Computed values

formula	case	functional	remark	formation energy with Fermi level in mid gap [eV]	most stable charge with Fermi level in mid gap [e]
alpha-Ga2O3	gallium-site iron, μi = μi(pure element) for every species	rev-vdW-DF2 with HSE06 band edges	not checked against measurements	1.84	0.00